CuAl2-type CuIn2 in I4/mcm, shear strain of +1.5% between the [001] and [100] directions
functional: r2SCAN
mean NN distance: 2.762 Å
smallest first-neighbour distance of copper: 2.684 Å
longest Cu bond length in the first coordination shell: 2.828 Å

cadmium copper indium sulfide (Cd2CuInS4) in I-42m, same cell size and shape as Mg2CuInS4
functional: r2SCAN
mean NN distance: 2.349 Å
average distance from the Cd site to its 4 nearest neighbors: 2.492 Å

B20 RuGe in P213, uniaxial strain ∥ [110]: +1%, transverse dimensions constant
functional: r2SCAN
mean NN distance: 2.452 Å
smallest first-neighbour distance of ruthenium: 2.447 Å
longest Ru bond length in the first coordination shell: 2.996 Å

hafnium niobium titanium nitride (HfNb2Ti3N6) in P312, same cell size and shape as HfNb2Mo3N6
functional: PBEsol
mean NN distance: 2.175 Å
average distance from the Ti site to its 6 nearest neighbors: 2.180 Å

Al3NPAs in P3m1, +2% uniaxial strain along [1-100], other dimensions held
functional: r2SCAN
mean NN distance: 2.155 Å
smallest first-neighbour distance of nitrogen: 1.889 Å
longest N bond length in the first coordination shell: 1.890 Å

PbZnAsSb in Cc, same cell size and shape as ZnSnAsSb
functional: r2SCAN
mean NN distance: 2.535 Å
average distance from the Pb site to its 4 nearest neighbors: 2.784 Å

Cd2Be2STe3 in Pmm2, same cell size and shape as Be2Hg2STe3
functional: r2SCAN
mean NN distance: 2.520 Å
average distance from the Cd site to its 4 nearest neighbors: 2.734 Å

Cs3O4F in I4/mmm, same cell size and shape as Rb3O4F
functional: r2SCAN
mean NN distance: 2.048 Å
average Cs-site bond length (first coordination sphere): 2.933 Å